Relaxed structures from a DFT study of interstitial Si inside the layer in free-standing monolayer WSi2N4

They can include metastable forms and reference structures, such as a clean host or a free molecule. Learned potentials proposed many of the starting structures, and made any amorphous part.

A slab (N144Si73W36, charge -2), relaxed in HSE06:
253
Lattice="17.3367 0 0 -8.6683 15.014 0 0 0 23" pbc="T T F"
N 1.552 0.903 7.852
N 0.012 3.416 7.896
N 8.662 13.219 7.852
N 5.716 13.295 7.896
N 15.882 0.84 7.96
N -5.8 13.358 8.029
N 4.368 0.837 8.08
N 7.235 0.836 8.092
N 10.118 0.832 8.091
N 13.002 0.823 8.073
N 5.787 3.34 8.096
N 8.676 3.335 8.093
N 11.567 3.331 8.092
N 14.456 3.342 8.073
N 2.908 3.371 8.075
N 4.338 5.848 8.091
N 7.228 5.836 8.093
N 10.118 5.833 8.093
N 13.007 5.836 8.092
N -1.448 5.864 8.074
N 1.448 5.87 8.075
N -2.896 8.349 8.089
N 2.883 8.345 8.088
N 5.773 8.332 8.091
N 8.669 8.332 8.096
N 11.562 8.331 8.092
N -0.008 8.355 8.083
N -4.341 10.849 8.088
N -1.455 10.849 8.087
N 1.429 10.843 8.083
N 4.308 10.825 8.075
N 7.202 10.81 8.075
N 10.128 10.813 8.08
N -2.898 13.349 8.088
N -0.01 13.348 8.089
N 2.866 13.336 8.074
Si 0.07 1.689 8.399
Si 7.241 14.109 8.399
Si 2.914 1.683 8.527
Si 14.466 1.657 8.55
Si -1.417 4.177 8.542
Si 1.438 4.186 8.547
Si 8.667 11.649 8.527
Si 5.762 11.676 8.547
Si 4.343 14.152 8.542
Si -7.352 14.254 8.537
Si 5.788 1.666 8.596
Si 8.676 1.665 8.594
Si 11.572 1.657 8.591
Si 4.339 4.18 8.595
Si 7.23 4.168 8.596
Si 10.124 4.164 8.594
Si 13.019 4.164 8.591
Si -2.888 6.679 8.59
Si -0.002 6.686 8.582
Si 2.888 6.68 8.591
Si 5.781 6.672 8.596
Si 8.673 6.669 8.596
Si 11.565 6.668 8.594
Si -4.341 9.187 8.591
Si -1.453 9.184 8.589
Si 1.438 9.179 8.588
Si 4.328 9.172 8.591
Si 7.217 9.166 8.595
Si 10.12 9.169 8.596
Si -5.795 11.715 8.569
Si -2.904 11.686 8.589
Si -0.011 11.68 8.589
Si 2.878 11.673 8.582
Si -4.375 14.175 8.569
Si -1.458 14.18 8.591
Si 1.44 14.175 8.59
N 0.008 2.048 10.09
N 6.898 13.983 10.091
N -7.116 14.118 10.249
N 2.895 1.673 10.288
N 5.787 1.668 10.326
N 8.675 1.667 10.325
N 11.57 1.662 10.322
N 14.465 1.658 10.292
N -1.439 4.208 10.291
N 1.455 4.211 10.295
N 4.34 4.178 10.324
N 7.231 4.169 10.326
N 10.123 4.165 10.325
N 13.014 4.163 10.322
N -2.889 6.679 10.322
N 0 6.689 10.316
N 2.893 6.68 10.322
N 5.784 6.67 10.326
N 8.673 6.667 10.326
N 11.562 6.667 10.325
N -4.337 9.178 10.323
N -1.449 9.181 10.32
N 1.44 9.178 10.319
N 4.329 9.168 10.322
N 7.22 9.166 10.324
N 10.117 9.169 10.326
N 5.749 11.648 10.295
N -5.78 11.678 10.314
N -2.894 11.68 10.323
N -0.007 11.678 10.32
N 2.875 11.669 10.316
N 8.667 11.67 10.288
N -4.335 14.18 10.314
N -1.448 14.181 10.323
N 1.44 14.176 10.322
N 4.304 14.156 10.291
W 17.111 0.13 10.359
W -1.401 2.532 11.526
W 1.461 2.523 11.537
W 7.213 12.487 11.537
W 5.775 14.961 11.526
W 2.886 0.012 11.554
W 4.332 2.502 11.558
W 7.229 2.5 11.566
W 10.126 2.496 11.564
W 13.029 2.487 11.555
W -2.876 5.005 11.559
W 0.001 5.02 11.556
W 2.885 5.012 11.56
W 5.783 5.003 11.566
W 8.676 5 11.567
W 11.57 4.997 11.564
W -4.333 7.508 11.564
W -1.444 7.514 11.562
W 1.445 7.513 11.563
W 4.335 7.506 11.565
W 7.227 7.504 11.566
W 10.117 7.503 11.566
W -5.779 10.018 11.564
W -2.893 10.012 11.564
W -0.005 10.012 11.563
W 2.884 10.006 11.563
W 5.77 10.009 11.56
W 8.667 10.011 11.558
W -4.345 12.518 11.564
W -1.449 12.513 11.564
W 1.439 12.507 11.562
W 4.322 12.503 11.556
W 10.101 12.509 11.554
W -2.897 15.009 11.564
W 0 15.012 11.564
W 2.896 15.002 11.559
Si -8.635 14.994 12.508
N 14.481 1.648 12.787
N 2.893 1.672 12.804
N 5.78 1.668 12.803
N 8.676 1.666 12.806
N 11.576 1.66 12.8
N -1.428 4.177 12.815
N 1.442 4.18 12.808
N 4.333 4.173 12.802
N 7.229 4.168 12.809
N 10.124 4.164 12.807
N 13.018 4.159 12.8
N -2.887 6.675 12.804
N 0 6.684 12.807
N 2.89 6.677 12.806
N 5.782 6.671 12.808
N 8.673 6.669 12.809
N 11.563 6.667 12.806
N -4.335 9.176 12.806
N -1.447 9.179 12.808
N 1.441 9.177 12.808
N 4.331 9.173 12.806
N 7.221 9.175 12.802
N 10.114 9.174 12.803
N -5.785 11.684 12.813
N -2.892 11.679 12.806
N -0.005 11.678 12.808
N 2.88 11.671 12.807
N 5.769 11.675 12.808
N 8.667 11.672 12.804
N -4.343 14.182 12.813
N -1.446 14.179 12.806
N 1.444 14.176 12.804
N 4.337 14.162 12.815
N 0.03 1.69 12.96
N 7.219 14.143 12.96
N -7.186 14.158 12.964
Si 2.891 1.668 14.534
Si 5.78 1.667 14.529
Si 8.674 1.667 14.534
Si 11.571 1.662 14.527
Si 14.464 1.658 14.51
Si -1.438 4.178 14.542
Si 1.445 4.181 14.538
Si 4.334 4.17 14.528
Si 7.227 4.169 14.536
Si 10.121 4.166 14.535
Si 13.014 4.162 14.527
Si -2.887 6.673 14.531
Si 0 6.678 14.535
Si 2.89 6.676 14.532
Si 5.78 6.672 14.535
Si 8.671 6.671 14.536
Si 11.562 6.668 14.534
Si -4.333 9.172 14.532
Si -1.446 9.176 14.536
Si 1.443 9.176 14.536
Si 4.332 9.173 14.532
Si 7.223 9.176 14.528
Si 10.115 9.174 14.529
Si -5.771 11.673 14.542
Si -2.888 11.676 14.533
Si -0.001 11.678 14.536
Si 2.885 11.674 14.535
Si 5.77 11.672 14.538
Si 8.669 11.676 14.534
Si -4.326 14.175 14.542
Si -1.441 14.18 14.532
Si 1.446 14.178 14.531
Si 4.331 14.171 14.542
Si 0.008 1.702 14.677
Si -7.189 14.16 14.688
Si 7.198 14.156 14.677
N 4.341 0.833 15.042
N 7.228 0.835 15.038
N 10.12 0.833 15.036
N 13.011 0.83 15.034
N 2.891 3.341 15.039
N 5.78 3.337 15.038
N 8.673 3.335 15.042
N 11.566 3.332 15.036
N 14.455 3.331 15.034
N -1.445 5.849 15.044
N 4.335 5.839 15.039
N 7.226 5.837 15.043
N 10.117 5.835 15.042
N 13.007 5.833 15.036
N 1.448 5.851 15.042
N -2.889 8.34 15.041
N -0.001 8.345 15.044
N 2.888 8.342 15.041
N 5.779 8.34 15.039
N 8.669 8.339 15.038
N 11.559 8.337 15.038
N -4.326 10.835 15.042
N -1.444 10.843 15.044
N 1.44 10.842 15.044
N 4.325 10.834 15.042
N 7.22 10.839 15.039
N 10.117 10.838 15.042
N -2.878 13.343 15.042
N 0.001 13.346 15.04
N 2.88 13.34 15.044
N 1.469 0.841 15.148
N 15.887 0.837 15.139
N 0.005 3.383 15.125
N -5.734 13.32 15.129
N 5.741 13.318 15.125
N 8.675 13.322 15.148

A slab (N144Si73W36, charge +2), relaxed in rev-vdW-DF2:
253
Lattice="17.4433 0 0 -8.7216 15.1063 0 0 0 23" pbc="T T F"
N 1.473 0.85 7.914
N 15.958 0.855 7.889
N -0.001 3.429 7.892
N -5.753 13.39 7.89
N 5.749 13.39 7.879
N 8.72 13.39 7.885
N 4.367 0.836 8.022
N 7.269 0.839 8.033
N 10.172 0.839 8.032
N 13.072 0.837 8.019
N 2.908 3.364 8.022
N 5.814 3.357 8.032
N 8.721 3.357 8.03
N 11.628 3.357 8.031
N 14.533 3.367 8.021
N -1.457 5.892 8.029
N 1.456 5.891 8.029
N 4.361 5.875 8.033
N 7.268 5.874 8.03
N 10.175 5.874 8.03
N 13.081 5.877 8.034
N -2.907 8.393 8.035
N 0 8.396 8.032
N 2.906 8.392 8.034
N 5.813 8.389 8.032
N 8.722 8.391 8.031
N 11.63 8.39 8.033
N -4.348 10.898 8.029
N -1.45 10.908 8.032
N 1.449 10.908 8.031
N 4.347 10.898 8.027
N 7.26 10.902 8.019
N 10.183 10.902 8.021
N -2.892 13.422 8.029
N -0.001 13.427 8.034
N 2.89 13.422 8.027
Si -0.009 1.745 8.269
Si -7.216 14.224 8.269
Si 7.21 14.231 8.265
Si 2.927 1.69 8.492
Si 5.822 1.68 8.517
Si 8.721 1.681 8.517
Si 11.619 1.681 8.515
Si 14.513 1.69 8.484
Si -1.459 4.22 8.493
Si 1.457 4.219 8.494
Si 4.366 4.201 8.517
Si 7.269 4.197 8.516
Si 10.173 4.197 8.516
Si 13.075 4.203 8.517
Si -2.912 6.72 8.521
Si 0 6.724 8.518
Si 2.911 6.719 8.521
Si 5.816 6.712 8.517
Si 8.721 6.711 8.516
Si 11.626 6.712 8.518
Si -4.358 9.225 8.521
Si -1.453 9.232 8.519
Si 1.453 9.232 8.518
Si 4.357 9.225 8.52
Si 7.265 9.222 8.515
Si 10.177 9.222 8.517
Si -5.796 11.733 8.493
Si -2.898 11.744 8.518
Si 0 11.748 8.518
Si 2.898 11.744 8.516
Si 5.796 11.736 8.487
Si 8.721 11.723 8.483
Si -4.34 14.258 8.493
Si -1.447 14.267 8.52
Si 1.446 14.267 8.519
Si 4.34 14.257 8.487
N -0.013 1.897 10.075
N -7.088 14.145 10.072
N 7.085 14.158 10.053
N 2.898 1.673 10.25
N 14.546 1.675 10.246
N 5.815 11.757 10.246
N 8.723 11.76 10.245
N 4.368 14.264 10.246
W 0.007 0.006 10.329
N 5.809 1.678 10.266
N 8.722 1.679 10.266
N 11.635 1.678 10.265
N -1.449 4.196 10.252
N 1.447 4.194 10.251
N 4.357 4.192 10.266
N 7.267 4.195 10.265
N 10.176 4.195 10.265
N 13.085 4.192 10.266
N -2.908 6.712 10.269
N 0 6.711 10.267
N 2.908 6.711 10.269
N 5.815 6.713 10.266
N 8.722 6.715 10.265
N 11.628 6.713 10.267
N -4.363 9.232 10.269
N -1.454 9.231 10.267
N 1.455 9.232 10.266
N 4.365 9.233 10.268
N 7.271 9.236 10.265
N 10.173 9.236 10.266
N -5.812 11.754 10.251
N -2.91 11.751 10.267
N 0 11.75 10.266
N 2.91 11.751 10.265
N -4.367 14.263 10.25
N -1.456 14.269 10.269
N 1.457 14.27 10.268
W 2.908 0.003 11.515
W 8.722 0.002 11.518
W 14.541 0.001 11.509
W 1.458 2.518 11.516
W 4.356 2.515 11.517
W 7.267 2.517 11.518
W 10.177 2.517 11.517
W 13.088 2.514 11.515
W 15.985 2.522 11.515
W -2.902 5.031 11.518
W 0 5.031 11.518
W 2.901 5.03 11.517
W 5.814 5.034 11.518
W 8.721 5.035 11.518
W 11.63 5.034 11.518
W -1.454 7.553 11.519
W 1.455 7.553 11.518
W 4.363 7.553 11.518
W 7.268 7.555 11.517
W 10.175 7.554 11.518
W 13.081 7.552 11.519
W -5.816 10.078 11.517
W -2.908 10.071 11.519
W 0.001 10.071 11.518
W 2.909 10.072 11.517
W 5.818 10.081 11.515
W 8.722 10.078 11.515
W -4.365 12.592 11.517
W -1.453 12.59 11.518
W 1.455 12.59 11.517
W 4.368 12.593 11.513
W 7.271 12.591 11.509
W 10.176 12.583 11.514
W -2.916 15.104 11.517
W 2.918 15.105 11.514
Si 0.001 0.001 12.572
N 2.891 1.67 12.779
N 5.808 1.677 12.768
N 8.722 1.679 12.769
N 11.637 1.677 12.767
N 14.555 1.669 12.775
N -1.445 4.185 12.781
N 1.445 4.183 12.781
N 4.357 4.191 12.768
N 7.267 4.195 12.77
N 10.177 4.195 12.77
N 13.086 4.19 12.768
N -2.908 6.71 12.768
N 0.001 6.71 12.77
N 2.908 6.71 12.767
N 5.816 6.714 12.77
N 8.721 6.715 12.77
N 11.628 6.713 12.77
N -4.364 9.233 12.768
N -1.454 9.232 12.77
N 1.456 9.232 12.77
N 4.366 9.235 12.766
N 7.271 9.239 12.767
N 10.172 9.238 12.768
N -5.82 11.763 12.78
N -2.91 11.752 12.769
N 0.001 11.751 12.769
N 2.913 11.753 12.767
N 5.824 11.767 12.776
N 8.723 11.771 12.775
N -4.377 14.266 12.78
N -1.456 14.27 12.767
N 1.459 14.27 12.766
N 4.382 14.267 12.776
N 0 1.708 12.942
N -7.243 14.252 12.942
N 7.245 14.253 12.942
Si 2.91 1.68 14.542
Si 5.818 1.68 14.519
Si 8.722 1.681 14.519
Si 11.627 1.68 14.518
Si 14.535 1.68 14.54
Si -1.454 4.211 14.539
Si 1.455 4.211 14.539
Si 4.364 4.198 14.519
Si 7.269 4.197 14.52
Si 10.174 4.197 14.52
Si 13.08 4.198 14.519
Si -2.91 6.718 14.517
Si 0.001 6.721 14.519
Si 2.911 6.718 14.517
Si 5.817 6.713 14.519
Si 8.722 6.713 14.52
Si 11.627 6.713 14.52
Si -4.359 9.227 14.517
Si -1.453 9.232 14.519
Si 1.455 9.233 14.518
Si 4.361 9.228 14.515
Si 7.268 9.229 14.518
Si 10.176 9.229 14.519
Si -5.802 11.742 14.539
Si -2.901 11.747 14.519
Si 0.001 11.75 14.518
Si 2.903 11.747 14.517
Si 5.804 11.743 14.535
Si 8.722 11.748 14.54
Si -4.348 14.261 14.538
Si -1.448 14.269 14.516
Si 1.45 14.269 14.515
Si 4.35 14.262 14.535
Si 0 1.725 14.709
Si -7.228 14.244 14.709
Si 7.229 14.244 14.708
N 4.363 0.838 15.007
N 7.269 0.84 15.001
N 10.176 0.841 15
N 13.082 0.838 15.004
N 2.907 3.36 15.007
N 5.814 3.357 15.002
N 8.722 3.358 15.005
N 11.63 3.356 15.002
N 14.537 3.359 15.005
N -1.456 5.886 15.004
N 1.457 5.886 15.004
N 4.362 5.875 15.001
N 7.269 5.875 15.005
N 10.175 5.874 15.005
N 13.082 5.874 15.001
N -2.907 8.393 15.001
N 0.001 8.395 15.004
N 2.909 8.393 15
N 5.816 8.393 15
N 8.722 8.394 15.002
N 11.628 8.392 15.001
N -4.352 10.903 15.004
N -1.451 10.91 15.003
N 1.453 10.91 15.002
N 4.355 10.903 15
N 7.266 10.91 15.004
N 10.177 10.91 15.005
N -2.896 13.426 15.003
N 0.001 13.43 15
N 2.898 13.426 15
N 1.468 0.847 15.121
N 15.976 0.847 15.121
N 0 3.41 15.101
N -5.769 13.402 15.101
N 5.77 13.402 15.099
N 8.722 13.412 15.121

A slab (N144Si73W36, charge +1, net moment 1 μB), relaxed in rev-vdW-DF2:
253
Lattice="17.4433 0 0 -8.7216 15.1063 0 0 0 23" pbc="T T F"
N 1.482 0.856 7.894
N 15.96 0.859 7.898
N 0 3.437 7.872
N -5.746 13.389 7.872
N 5.765 13.399 7.913
N 8.724 13.392 7.897
N 4.37 0.836 8.022
N 7.27 0.839 8.035
N 10.173 0.84 8.035
N 13.072 0.837 8.023
N 2.909 3.366 8.022
N 5.814 3.357 8.033
N 8.721 3.358 8.032
N 11.629 3.358 8.034
N 14.534 3.369 8.019
N -1.456 5.896 8.026
N 1.458 5.896 8.026
N 4.362 5.876 8.035
N 7.268 5.874 8.032
N 10.175 5.874 8.032
N 13.082 5.878 8.033
N -2.905 8.394 8.033
N 0.002 8.399 8.031
N 2.909 8.394 8.035
N 5.814 8.39 8.035
N 8.722 8.392 8.034
N 11.631 8.39 8.033
N -4.344 10.897 8.026
N -1.447 10.909 8.031
N 1.453 10.91 8.033
N 4.352 10.902 8.031
N 7.261 10.902 8.023
N 10.185 10.902 8.019
N -2.887 13.422 8.026
N 0.003 13.428 8.035
N 2.895 13.424 8.031
Si -0.001 1.747 8.301
Si -7.21 14.232 8.301
Si 7.228 14.244 8.312
Si 2.921 1.686 8.491
Si 5.819 1.678 8.523
Si 8.721 1.68 8.525
Si 11.623 1.68 8.524
Si 14.52 1.69 8.491
Si -1.452 4.218 8.491
Si 1.452 4.218 8.491
Si 4.363 4.2 8.523
Si 7.268 4.196 8.523
Si 10.174 4.197 8.523
Si 13.08 4.202 8.523
Si -2.909 6.72 8.525
Si 0.001 6.726 8.521
Si 2.911 6.721 8.526
Si 5.816 6.713 8.525
Si 8.722 6.712 8.523
Si 11.628 6.713 8.524
Si -4.356 9.227 8.525
Si -1.451 9.233 8.523
Si 1.455 9.234 8.524
Si 4.36 9.228 8.527
Si 7.266 9.225 8.525
Si 10.179 9.226 8.523
Si -5.795 11.74 8.491
Si -2.897 11.744 8.521
Si 0.002 11.749 8.524
Si 2.902 11.747 8.525
Si 5.802 11.74 8.505
Si 8.724 11.729 8.491
Si -4.343 14.254 8.491
Si -1.446 14.267 8.526
Si 1.45 14.268 8.527
Si 4.347 14.261 8.505
N 0.014 1.927 10.06
N -7.047 14.155 10.061
N 7.088 14.163 10.107
N 14.537 1.679 10.248
N -1.451 4.202 10.249
N 1.447 4.202 10.25
N -5.808 11.749 10.249
N 8.722 11.75 10.247
N -4.359 14.259 10.25
N 2.894 1.671 10.251
N 5.806 1.677 10.27
N 8.72 1.679 10.271
N 11.632 1.677 10.271
N 4.355 4.19 10.27
N 7.265 4.194 10.27
N 10.175 4.195 10.27
N 13.085 4.194 10.269
N -2.908 6.714 10.271
N 0 6.715 10.268
N 2.908 6.712 10.272
N 5.814 6.712 10.271
N 8.721 6.714 10.27
N 11.627 6.713 10.27
N -4.362 9.231 10.271
N -1.453 9.232 10.269
N 1.455 9.232 10.27
N 4.363 9.232 10.273
N 7.268 9.234 10.271
N 10.175 9.235 10.269
N -2.906 11.749 10.268
N 0.001 11.75 10.27
N 2.909 11.751 10.272
N 5.811 11.752 10.259
N -1.455 14.268 10.272
N 1.455 14.269 10.273
N 4.362 14.263 10.259
W 0.014 0.009 10.357
W 8.721 0.001 11.523
W 14.535 0.009 11.518
W 1.441 2.523 11.509
W 4.349 2.511 11.519
W 7.264 2.516 11.522
W 10.176 2.517 11.522
W 13.086 2.516 11.519
W 15.984 2.519 11.508
W -2.901 5.033 11.518
W -0.001 5.034 11.518
W 2.899 5.03 11.52
W 5.811 5.032 11.522
W 8.72 5.035 11.522
W 11.629 5.034 11.521
W -1.454 7.554 11.521
W 1.454 7.554 11.521
W 4.362 7.552 11.523
W 7.268 7.554 11.522
W 10.174 7.554 11.521
W 13.081 7.552 11.521
W -5.814 10.078 11.518
W -2.907 10.07 11.521
W 0.001 10.071 11.522
W 2.908 10.071 11.523
W 5.815 10.079 11.523
W 8.722 10.075 11.519
W -4.363 12.588 11.518
W -1.453 12.588 11.521
W 1.454 12.589 11.523
W 4.365 12.591 11.523
W 7.276 12.583 11.518
W 10.173 12.583 11.508
W -5.816 15.093 11.51
W -2.916 15.102 11.52
W 2.914 15.103 11.523
Si 0.009 0.005 12.575
N 2.882 1.664 12.772
N 5.804 1.676 12.771
N 8.72 1.679 12.774
N 11.634 1.678 12.772
N 14.549 1.678 12.78
N -1.446 4.187 12.78
N 1.44 4.187 12.781
N 4.353 4.188 12.771
N 7.265 4.194 12.774
N 10.175 4.196 12.774
N 13.087 4.193 12.77
N -2.908 6.712 12.77
N 0 6.713 12.772
N 2.907 6.71 12.771
N 5.814 6.712 12.774
N 8.721 6.714 12.774
N 11.628 6.713 12.773
N -4.363 9.232 12.77
N -1.454 9.231 12.774
N 1.454 9.232 12.774
N 4.364 9.232 12.773
N 7.27 9.236 12.772
N 10.175 9.237 12.77
N -2.909 11.75 12.772
N 0 11.75 12.774
N -5.819 11.761 12.78
N 2.909 11.751 12.775
N 5.819 11.762 12.784
N 8.728 11.761 12.78
N -4.376 14.26 12.781
N -1.457 14.268 12.771
N 1.455 14.269 12.773
N 4.375 14.265 12.784
N -0.005 1.716 12.948
N -7.238 14.244 12.949
N 7.248 14.255 12.943
Si 2.904 1.677 14.53
Si 5.814 1.678 14.518
Si 8.721 1.68 14.52
Si 11.627 1.68 14.519
Si 14.534 1.681 14.537
Si -1.455 4.21 14.534
Si 1.452 4.209 14.535
Si 4.36 4.196 14.518
Si 7.267 4.196 14.521
Si 10.174 4.196 14.521
Si 13.081 4.198 14.518
Si -2.91 6.717 14.516
Si 0 6.72 14.519
Si 2.909 6.716 14.517
Si 5.815 6.712 14.52
Si 8.721 6.713 14.521
Si 11.627 6.713 14.519
Si -4.359 9.227 14.516
Si -1.453 9.232 14.519
Si 1.453 9.232 14.52
Si 4.36 9.228 14.519
Si 7.268 9.229 14.519
Si 10.176 9.229 14.518
Si -5.803 11.741 14.533
Si -2.902 11.746 14.519
Si 0 11.749 14.52
Si 2.903 11.747 14.521
Si 5.804 11.743 14.536
Si 8.723 11.747 14.536
Si -4.351 14.26 14.535
Si -1.45 14.268 14.517
Si 1.45 14.268 14.519
Si 4.35 14.262 14.536
Si -0.002 1.725 14.706
Si -7.229 14.242 14.706
Si 7.231 14.246 14.701
N 4.36 0.837 15.009
N 7.266 0.84 15.008
N 10.174 0.841 15.009
N 13.08 0.839 15.013
N 2.905 3.357 15.009
N 5.812 3.355 15.009
N 8.721 3.357 15.012
N 11.629 3.357 15.009
N 14.536 3.361 15.013
N -1.457 5.886 15.009
N 1.456 5.885 15.01
N 4.36 5.873 15.008
N 7.268 5.874 15.012
N 10.174 5.874 15.012
N 13.082 5.875 15.008
N -2.908 8.392 15.008
N 0 8.395 15.011
N 2.908 8.391 15.009
N 5.815 8.391 15.009
N 8.722 8.393 15.009
N 11.629 8.392 15.008
N -4.353 10.902 15.009
N -1.452 10.909 15.011
N 1.452 10.909 15.012
N 4.353 10.902 15.013
N 7.266 10.908 15.013
N 10.179 10.908 15.013
N -2.897 13.425 15.01
N -0.001 13.429 15.009
N 2.897 13.425 15.013
N 1.466 0.846 15.128
N 15.973 0.848 15.128
N -0.001 3.412 15.109
N -5.768 13.399 15.109
N 5.77 13.403 15.105
N 8.721 13.409 15.128

A slab (N144Si73W36, net moment 2 μB), relaxed in rev-vdW-DF2:
253
Lattice="17.4433 0 0 -8.7216 15.1063 0 0 0 23" pbc="T T F"
N 1.489 0.859 7.882
N 15.956 0.859 7.884
N 0 3.427 7.872
N -5.754 13.393 7.872
N 5.754 13.392 7.872
N 8.722 13.387 7.882
N 4.372 0.835 8.012
N 7.271 0.839 8.026
N 10.173 0.839 8.026
N 13.071 0.835 8.012
N 2.91 3.369 8.012
N 5.814 3.357 8.026
N 8.722 3.357 8.024
N 11.629 3.357 8.026
N 14.534 3.368 8.012
N -1.457 5.894 8.017
N 1.457 5.894 8.017
N 4.362 5.877 8.026
N 7.269 5.874 8.024
N 10.175 5.874 8.024
N 13.082 5.877 8.026
N -2.906 8.393 8.025
N 0 8.398 8.021
N 2.907 8.393 8.025
N 5.813 8.39 8.026
N 8.722 8.392 8.026
N 11.63 8.39 8.026
N -4.346 10.898 8.017
N -1.449 10.907 8.021
N 1.449 10.907 8.021
N 4.346 10.898 8.017
N 7.259 10.902 8.012
N 10.184 10.902 8.012
N -2.889 13.421 8.017
N 0 13.427 8.025
N 2.889 13.421 8.017
Si 0.001 1.729 8.33
Si -7.225 14.242 8.331
Si 7.225 14.241 8.331
Si 2.918 1.684 8.484
Si 5.817 1.677 8.521
Si 8.722 1.679 8.521
Si 11.626 1.677 8.521
Si 14.526 1.684 8.485
Si -1.448 4.212 8.489
Si 1.448 4.212 8.489
Si 4.361 4.199 8.521
Si 7.268 4.196 8.521
Si 10.176 4.196 8.521
Si 13.083 4.199 8.521
Si -2.908 6.718 8.522
Si 0 6.722 8.517
Si 2.909 6.718 8.522
Si 5.815 6.713 8.522
Si 8.722 6.714 8.521
Si 11.629 6.713 8.521
Si -4.358 9.228 8.522
Si -1.453 9.232 8.519
Si 1.453 9.232 8.519
Si 4.358 9.228 8.522
Si 7.265 9.23 8.521
Si 10.178 9.23 8.521
Si -5.798 11.747 8.489
Si -2.9 11.745 8.517
Si 0 11.748 8.519
Si 2.9 11.745 8.517
Si 5.798 11.746 8.49
Si 8.722 11.737 8.485
Si -4.35 14.254 8.489
Si -1.449 14.266 8.522
Si 1.449 14.266 8.522
Si 4.351 14.254 8.49
N 0 1.936 10.073
N -7.047 14.139 10.074
N 7.046 14.138 10.074
N 2.905 1.677 10.241
N 14.539 1.677 10.241
N -1.45 4.208 10.245
N 1.451 4.208 10.245
N -5.803 11.746 10.245
N 5.803 11.745 10.245
N 8.722 11.752 10.241
N -4.352 14.258 10.245
N 4.352 14.258 10.245
N 5.811 1.676 10.265
N 8.722 1.679 10.265
N 11.633 1.676 10.265
N 4.357 4.194 10.265
N 7.267 4.195 10.265
N 10.176 4.195 10.265
N 13.086 4.194 10.265
N -2.908 6.714 10.266
N 0 6.717 10.262
N 2.908 6.714 10.266
N 5.815 6.713 10.265
N 8.722 6.715 10.265
N 11.628 6.713 10.265
N -4.361 9.231 10.266
N -1.453 9.232 10.263
N 1.453 9.232 10.263
N 4.361 9.231 10.266
N 7.268 9.235 10.265
N 10.175 9.235 10.265
N -2.904 11.748 10.262
N 0 11.749 10.263
N 2.905 11.748 10.262
N -1.453 14.267 10.266
N 1.453 14.267 10.266
W -0.001 0.001 10.375
W 8.722 0.001 11.517
W -1.451 2.522 11.501
W 1.452 2.522 11.501
W 4.353 2.513 11.513
W 7.266 2.516 11.516
W 10.178 2.516 11.516
W 13.091 2.513 11.513
W -2.899 5.033 11.515
W 0 5.036 11.513
W 2.899 5.033 11.515
W 5.812 5.034 11.516
W 8.722 5.035 11.517
W 11.631 5.034 11.516
W -4.361 7.553 11.517
W -1.453 7.554 11.516
W 1.454 7.554 11.516
W 4.362 7.552 11.517
W 7.269 7.556 11.516
W 10.175 7.556 11.516
W -5.812 10.079 11.515
W -2.906 10.07 11.516
W 0 10.071 11.516
W 2.906 10.07 11.516
W 5.813 10.079 11.515
W 8.722 10.08 11.513
W -7.264 12.589 11.501
W -4.36 12.588 11.513
W -1.453 12.588 11.516
W 1.453 12.588 11.516
W 4.361 12.588 11.513
W 7.264 12.588 11.501
W -5.812 15.102 11.501
W -2.913 15.1 11.515
W 2.914 15.1 11.515
W 5.813 15.102 11.501
Si 0.001 -0.001 12.564
N 2.894 1.67 12.768
N 5.808 1.676 12.765
N 8.722 1.679 12.768
N 11.635 1.676 12.765
N 14.55 1.671 12.768
N -1.443 4.19 12.775
N 1.444 4.191 12.775
N 4.355 4.192 12.765
N 7.267 4.195 12.769
N 10.177 4.195 12.769
N 13.088 4.192 12.765
N -2.907 6.713 12.766
N 0 6.715 12.768
N 2.907 6.713 12.766
N 5.815 6.713 12.768
N 8.722 6.715 12.769
N 11.628 6.713 12.768
N -4.362 9.232 12.766
N -1.453 9.232 12.769
N 1.453 9.232 12.769
N 4.362 9.232 12.766
N 7.269 9.238 12.765
N 10.175 9.238 12.765
N -2.906 11.749 12.768
N 0 11.749 12.769
N 2.906 11.749 12.768
N -5.814 11.761 12.775
N 5.815 11.761 12.776
N 8.722 11.765 12.769
N -4.371 14.261 12.775
N -1.455 14.267 12.766
N 1.455 14.267 12.766
N 4.371 14.261 12.776
N 0 1.715 12.943
N -7.236 14.248 12.943
N 7.236 14.248 12.943
Si 2.906 1.678 14.519
Si 5.814 1.677 14.509
Si 8.722 1.679 14.512
Si 11.63 1.677 14.509
Si 14.537 1.678 14.519
Si -1.453 4.208 14.524
Si 1.453 4.208 14.524
Si 4.36 4.196 14.509
Si 7.268 4.196 14.512
Si 10.176 4.196 14.513
Si 13.084 4.196 14.509
Si -2.909 6.716 14.509
Si 0 6.719 14.512
Si 2.909 6.716 14.509
Si 5.815 6.713 14.512
Si 8.722 6.714 14.513
Si 11.628 6.713 14.512
Si -4.359 9.228 14.509
Si -1.453 9.232 14.513
Si 1.453 9.232 14.513
Si 4.36 9.228 14.509
Si 7.268 9.232 14.509
Si 10.176 9.232 14.509
Si -5.804 11.744 14.524
Si -2.902 11.746 14.512
Si 0 11.749 14.513
Si 2.903 11.746 14.512
Si 5.804 11.744 14.524
Si 8.722 11.75 14.519
Si -4.351 14.26 14.524
Si -1.45 14.267 14.509
Si 1.45 14.267 14.509
Si 4.351 14.26 14.524
Si 0 1.722 14.691
Si -7.23 14.245 14.691
Si 7.23 14.245 14.691
N 4.363 0.837 15.009
N 7.268 0.84 15.006
N 10.175 0.84 15.006
N 13.081 0.837 15.009
N 2.906 3.359 15.009
N 5.813 3.356 15.007
N 8.722 3.357 15.01
N 11.63 3.356 15.007
N 14.537 3.359 15.01
N -1.456 5.886 15.01
N 1.456 5.886 15.009
N 4.361 5.874 15.006
N 7.269 5.874 15.01
N 10.175 5.874 15.01
N 13.082 5.874 15.006
N -2.907 8.392 15.008
N 0 8.395 15.011
N 2.908 8.392 15.008
N 5.815 8.392 15.006
N 8.722 8.394 15.007
N 11.628 8.392 15.006
N -4.352 10.902 15.009
N -1.451 10.909 15.011
N 1.451 10.909 15.011
N 4.352 10.902 15.01
N 7.266 10.909 15.009
N 10.178 10.909 15.009
N -2.896 13.424 15.009
N 0 13.428 15.008
N 2.896 13.424 15.01
N 1.47 0.849 15.127
N 15.973 0.849 15.128
N 0 3.411 15.107
N -5.767 13.4 15.107
N 5.768 13.4 15.107
N 8.722 13.409 15.128
